Calculated properties

1. Ba₂ScPd₄Sb₃ in P-4m2, V_{Pd}⁰ (site 2 of 3), 30-atom cell, from the pure elements: HSE06 (remark: doubtful: it includes the strain energy of another functional's geometry) E_form 1.41 eV